At the GGA-PBEsol level, hexagonal cadmium(II) selenide ((0001)-plane biaxial strain: +1.5%) (remark: without LO-TO splitting) shows a top optical phonon of 183 cm⁻¹. At the r²SCAN level, Mg2SnSiO6 (R3) (remark: without LO-TO splitting) shows a top optical phonon of 714 cm⁻¹.